Calculated properties

| formula | case | theory | remark | adsorption energy before reaction (negative if bound) [eV] | reaction energy (from the separated reactants to the separated products) [eV] | reaction energy (from the separated reactants to the separated products, at the best site found) [eV] | reaction energy (from the separated reactants to the adsorbed products, before desorption) [eV] | desorption energy of the gaseous product [eV] |
|---|---|---|---|---|---|---|---|---|
| α-cristobalite SiO$_2$(101) surface with 4.9 single silanol groups/nm² | reaction In-O-H* + GaMe3 → In-O-GaMe2* + CH4 (next cycle's ligand exchange; following O-H* + InMe3 → O-InMe2* + CH4 and then O-InMe2* + H2O → O-InMe(OH)* + CH4 and then O-InMe(OH)* + H2O → O-In(OH)2* + CH4; the grafted In is bonded to one O and one OH of the surface), 1.63 nm² supercell | r²SCAN+rVV10 | not checked against measurements; the starting surface has a lower form | -1.06 | -1.29 | -1.47 | -1.49 | 0.20 |